First-principles data

When CaAu4Sb2 [R-3m] is calculated with DFT (LDA) (remark: doubtful: it includes the strain energy of another functional's geometry), the enthalpy of formation is -0.29 eV atom⁻¹.
When ordered Co2Ge0.5Si0.5 [P4/mmm] is calculated with DFT-HSE06 (remark: doubtful), the enthalpy of formation is 0.17 eV atom⁻¹.
When ScPd2InGa2 [P-3m1] is calculated with DFT-PBEsol, the enthalpy of formation is -0.65 eV atom⁻¹.
When Au2Ga2Te3Se [C2] is calculated with PET-OMat-S (machine-learned potential), the enthalpy of formation is -0.26 eV atom⁻¹.